DFT results

Ga_As substitutional defect near the Al2O3/In0.5Ga0.5As(001) interface (cation-terminated In0.5Ga0.5As face), site bound to 2 Ga and 2 In in In0.5Ga0.5As, 4.7 Å from interface 2, where its lower cation-terminated (001) face meets Al2O3 | hybrid DFT (HSE06) (remark: one site in one model; shallow levels aren't counted) | most stable defect charge state with the Fermi energy at the valence-band maximum of In0.5Ga0.5As: 0.00 e | equilibrium charge state with E_F at the conduction band edge of In0.5Ga0.5As: -1 e